Simulation summary

[r2SCAN with HSE06 band edges] Mo3O12Y2 [P-421m, #113], F-for-O substitution (F_O), 8f position, fractional coordinates 0.04, 0.81, 0.1, synthesis conditions most favouring the defect: formation energy with Fermi level in mid gap = 0.41 eV